Crystal  Case  Method  Remark  Log10 of the rate constant of crossing the barrier in s⁻¹ (from the adsorbed state, 400 °C)  Log10 of the rate constant of crossing the barrier in s⁻¹ (from the adsorbed state, 550 °C)  Log10 of the rate constant of crossing the barrier in s⁻¹ (from the adsorbed state, 700 °C)
bare AlAs(110)  reaction Ga(C2H5)3(g) → Ga(C2H5)2* + C2H5* (dissociative adsorption; Ga(C2H5)2 goes to the As atom and C2H5 to the Al atom) at two bonded surface atoms (bare Al and bare As), lateral cell area of 1.36 nm²  transition-state theory on ωB97M-V//r2SCAN+rVV10  r2SCAN+rVV10 missed its lab check on barriers; a lower path may exist  10.8  11.1  11.4